* gas-phase reaction Ru(dmap)3 → Ru(dmap)2 + dmap, dmap: 1-dimethylamino-2-propoxo: r²SCAN-D4//PBE0-D3(BJ) (remark: not checked against measurements; a ground state's spin is unsure) ΔH<sub>diss</sub>(298 K) of the bond 250.9 kJ/mol
* polar Pca2₁ ZrO<sub>2</sub> with cation-site fractions of 6.25% La and 3.12% W, stress-free, one quasi-random Zr29La2WO64 cell: DFT-PBEsol (remark: not checked against measurements) average ion-clamped dielectric constant ε<sub>∞</sub> 5.55
* bare Ru(0001), reaction HfCl4 → HfCl3* + Cl* at a full inhibitor layer of 3-hexyne (bound by hexyne → C6H9* + ½ H2; 3.2 per nm²), 1.57 nm² cell, gas at 10 Pa: transition-state theory on rev-vdW-DF2//r²SCAN+rVV10 (remark: not checked against measurements; an unconfirmed saddle; with estimated vibrations) k<sub>B</sub> T² d ln k/dT for the reaction from the adsorbed state at 250 °C 1.22 eV, log10(k/s⁻¹) from the adsorbed state at 250 °C 0.3, log10(k_−1/s⁻¹) for the reverse step at 250 °C 9.0, log10 of the one-way (forward) rate per site in s⁻¹ at 250 °C, with no reverse reaction -9.4
* ScCl3* + AlCl2* -> AlCl3* + ScCl2* on Al/Sc-terminated Al3Sc (111): optB88-vdW//rev-vdW-DF2 (remark: the same calculation in rev-vdW-DF2 missed its lab check; the barrier may be too low, as DFT didn't follow the whole path; the top lies below the separated reactants or products) ΔE‡ from the separately adsorbed reactants 0.60 eV
* F2 adsorbed on hydroxylated monoclinic HfO2(-111), with 2.3 terminal OH and 2.3 bridging OH per nm², coverage 0.76 per nm², intact: rev-vdW-DF2//r²SCAN+rVV10 (remark: not checked against measurements; at best metastable, as a reacted form is lower in r2SCAN+rVV10) adsorbate binding energy E<sub>b</sub> (more negative = stronger binding) -0.25 eV
* InGaZnO4 (space group P2/m), Al on Ga's site next to a vacancy of Ga, Ga and Zn ordered in rows, charge -2, spin 1/2, about Cs symmetry, nucleus: Al with 5 O at 1.81 to 1.91 Å, part of the defect, 1.83 Å from the atom with the most spin: hybrid DFT (HSE06) (remark: the isotropic part lacks core polarization) ²⁷Al isotropic hyperfine coupling constant -28.1 MHz, ²⁷Al dipolar hyperfine coupling b (A<sub>∥</sub> = a<sub>iso</sub> + 2b) 0.91 MHz
* gaseous Mo(CH2CHCH2)4, 10 Pa in 100 Pa of N2: unimolecular rate theory on ωB97M-V//PBE0-D3(BJ) (remark: this method missed its lab check on main-group rates; unsure, as CCSD(T) disagrees) log10 of an upper bound on the total one-step unimolecular decomposition rate in s⁻¹ at 100 °C -5.2, log10 of an upper bound on the total one-step unimolecular decomposition rate in s⁻¹ at 200 °C 0.5, log10 of an upper bound on the total one-step unimolecular decomposition rate in s⁻¹ at 300 °C 4.2, log10 of an upper bound on the total one-step unimolecular decomposition rate in s⁻¹ at 400 °C 6.1, temperature at which the upper bound on the total single-step unimolecular decomposition rate constant reaches 0.01 s⁻¹ 150 °C
* gas-phase reaction SiF3Br → SiF3 + Br: a collision-limit estimate on r²SCAN-D4//PBE0-D3(BJ) (remark: not checked against measurements) log10 of an upper bound on the high-pressure rate constant in s⁻¹ at 200 °C -27.7, log10 of an upper bound on the high-pressure rate constant in s⁻¹ at 300 °C -19.9, log10 of an upper bound on the high-pressure rate constant in s⁻¹ at 400 °C -14.5
* cubic yttria, Cl<sub>O</sub> defect, in its lowest form at each charge: DD-r²SCAN (remark: the supercell may bias an open shell's anisotropy; not checked against measurements) min. slope of formation energy vs. (001) biaxial tensile strain across orientational variants of the defect, q = -1, E<sub>F</sub> = VBM -184 meV/%, largest (most positive) strain derivative of the formation energy among defect orientations, (001) biaxial tension, charge state -1, Fermi level at the valence band maximum -122 meV/%, rate of change of the formation energy with uniaxial-stress tensile strain along [110], q = -1, Fermi energy at the valence band edge, lowest value over orientations -127 meV/%, max ∂E<sub>form</sub>/∂ε for [110] uniaxial stress, tension positive, maximum taken over orientations, charge state q = -1, ε<sub>F</sub> = VBM -22 meV/%
* β-Si<sub>3</sub>N<sub>4</sub>(0001) covered with NH<sub>2</sub> (6.0 nm⁻²) and NH (6.0 nm⁻²), band of the symmetric N-H stretch of hydrogen-bonded NH2 bonded to Si (the higher in wavenumber of 2 such; 2 modes per cell) at the reacting site after the step N-MoF5* + NH3 → N-MoF4(NH2)* + HF (earlier: MoF6 binds at N-H and loses F as HF; one surface proton had also moved), 1.5 nm² cell: rev-vdW-DF2 (remark: the product may have lower forms) mean length of the bonds involved in the stretch 1.020 Å
* α-quartz SiO<sub>2</sub>(0001) slab at a geminal hydroxyl coverage of 9.7 OH/nm², etch step (*O)SiF3 + HBr(g) → *OH + SiBrF3(g) (HBr breaking the last Si-O back bond; once the site has reacted with 1 HF), 1.44 nm² cell: HSE06-D3(BJ)//r²SCAN+rVV10 with a ωB97M-V cluster correction (remark: not checked against measurements) energy of adsorption before reaction (negative = favourable) -0.25 eV, reaction energy from separated reactants to separated products 0.42 eV, reaction energy before product desorption (relative to isolated reactants) -0.01 eV, E<sub>des</sub> of the gaseous product 0.43 eV
* Zr (space group P63/mmc), interstitial O at the I2 stacking fault on (0001): DFT (r2SCAN) (remark: not checked against measurements) ΔE<sub>seg</sub>, most favourable site in the fault, negative values favouring segregation -0.042 eV
* MgF2(110), reaction Mg(acac)* + F* → Mg vacancy + MgF(acac)(g) at a top Mg atom (originally bonded to 5 F), 1.58 nm² cell: r²SCAN+rVV10 (remark: not checked against measurements) desorption energy of the etching product 5.68 eV
* (001)-oriented polar orthorhombic Hf<sub>0.5</sub>Zr<sub>0.5</sub>O<sub>2</sub> (space group Pca2_1) between short-circuited nitrogen-terminated WN(0001) electrodes, 8 cation planes thick, ordered alloy, NiAs-type WN strained to fit the film, abrupt single-domain model, polarization counted from cubic fluorite, planes counted from the interface that the polarization points away from: r²SCAN+rVV10 (remark: not checked against measurements; the electrode is strained by up to 7.2%; the relaxation didn't fully converge; an electrode reconstructed) out-of-plane polar cation–anion displacement in cation layer 2 0.38 Å, out-of-plane polar cation–anion displacement in cation layer 3 0.38 Å, out-of-plane polar cation–anion displacement in cation layer 4 0.38 Å, out-of-plane polar cation–anion displacement in cation layer 5 0.39 Å, out-of-plane polar cation–anion displacement in cation layer 6 0.40 Å, out-of-plane polar cation–anion displacement in cation layer 7 0.40 Å
* amorphous In-Zn oxide (In:Zn = 1:1), O atom (neighbours In at 2.02 Å (which has 4 O), In at 2.04 Å (5 O), In at 2.27 Å (6 O)), defect-free, quenched sample 2, 1 eV broadening, energy scale calibrated to ZnO's measured peak: r²SCAN with half a core hole (remark: such values missed their lab check; a learned potential made the glass) O K-edge onset energy (σ = 0.25 Mb) 530.72 eV, centroid energy of the O K-edge absorption spectrum between 528 and 548 eV 538.22 eV, E<sub>peak</sub> (O K-edge XAS, peak 1 of 4) 533.5 eV, energy position of oxygen K-edge XANES peak 2 of 4 536.7 eV, hν at O K-edge XAS peak 3 of 4 539.0 eV, O K-edge XAS peak position (4th of 4 peaks) 545.7 eV
* the gas-phase dissociation Zr(OMe)4(CO)⁺ → Zr(OMe)4⁺ + CO: ωB97M-V//ωB97X-D3(BJ) (remark: not checked against measurements) reaction energy for dissociation at 0 K 0.49 eV
* bare Rh(111), surface Rh atom (bonded to H and 9 Rh; level with the adsorbate-free surface's top heavy atom; one of 4 alike) beside reacted H2 (split into 2 × H (on Rh)), coverage 1.01 per nm²: r²SCAN+rVV10 (remark: other products may be lower) Rh-H bond distance 1.84 Å, Rh-Rh bond length (min) 2.64 Å, max. Rh-Rh bond distance 2.75 Å
* amorphous In-Ga-Zn-O (In:Ga:Zn = 1:3:2), Ga atom (bonded to 4 O at 1.83 to 1.88 Å), defect-free, quenched sample 3: DFT (r2SCAN) (remark: such values missed their lab check; a learned potential made the glass) ⁷¹Ga quadrupole coupling constant (C_Q) 20.2 MHz, electric-field-gradient (EFG) asymmetry η 0.36
* Ti(N(CH3)2)2Cp(NH) adsorbed on N/Ti-terminated TiN(100): optB88-vdW//rev-vdW-DF2 (remark: the same calculation in rev-vdW-DF2 missed its lab check; some starts fell apart, so it may be short-lived) formation energy ΔE<sub>f</sub> with respect to solid titanium and gaseous CH<sub>4</sub>, NH<sub>3</sub> and H<sub>2</sub> 4.86 eV
* silicon, Au<sub>Si</sub> defect, with the pure elements as reservoirs: hybrid DFT (HSE06) (remark: not checked against measurements) midgap formation energy 2.01 eV, energetically most favorable charge state, Fermi level halfway between VBM and CBM 0.00 e, defect formation energy ΔH<sub>D</sub>,q (q = +1, E<sub>F</sub> = E<sub>V</sub>) 1.68 eV, defect formation energy ΔH<sub>D</sub>,q (q = 0, E<sub>F</sub> = E<sub>V</sub>) 2.01 eV, defect formation energy ΔH<sub>D</sub>,q (q = -1, E<sub>F</sub> = E<sub>V</sub>) 2.71 eV
* a-Ta<sub>2</sub>O<sub>5</sub> with a surface OH coverage of 4.7 per nm², reaction O-H* + Ru(tmm)(CO)3 → O-Ru(CO)3(tmm·H)* (Ru(tmm)(CO)3 = tricarbonyl(trimethylenemethane)ruthenium) at a full inhibitor layer of bis(dimethylamino)dimethylsilane (bound by SiMe2(NMe2)2 + H* → SiC4H12N* + C2H7N; 3.1 per nm²), 1.27 nm² cell, gas at 10 Pa: transition-state theory on optB88-vdW//r²SCAN+rVV10 (remark: not checked against measurements; an upper limit; from a constrained structure, not a true saddle; one patch of a glass that a learned potential made; the slab has a lower form; the true top may be higher; with estimated vibrations) log10(k/s⁻¹) from the adsorbed state at 250 °C -11.0
* gas-phase reaction P(OiPr)3 → PH(OiPr)2 + Me2CO: ωB97M(2)//PBE0-D3(BJ) (remark: not checked against measurements) single-step enthalpy barrier at 298 K 255.5 kJ/mol
* amorphous W<sub>39</sub>Si<sub>23</sub>N<sub>38</sub> with one W atom replaced by Rh, mean over sites: DFT (r2SCAN) (remark: not checked against measurements; a learned potential made the glass; only 2 sites gave a value; sites were chosen for an easy hop of the host's atom) dopant–vacancy pair binding energy, adjacent W vacancy, positive if attractive 0.10 eV, E<sub>a</sub>(vacancy hop) − E<sub>a</sub>(W self-hop), from barrier difference minus vacancy binding -0.23 eV
* 4H-SiC (space group P63mc), vacancy of Si, 4H polytype, charge -2, spin 1, on the quasi-cubic site of Si, about Cs symmetry, nucleus: C with 4 Si at 1.87 to 1.91 Å, 2.95 Å from the atom with the most spin, mean of 2 alike: hybrid DFT (HSE06) (remark: not fully relaxed) ¹³C Fermi contact term a 9.48 MHz, ¹³C anisotropic hyperfine parameter b (A∥ = a + 2b) 1.78 MHz, spin density integrated over the atom's Voronoi cell 0.032 electrons, s-orbital spin population in the atom's PAW sphere 0.003 electrons, net p-electron spin within the atom's projector augmented-wave sphere 0.018 electrons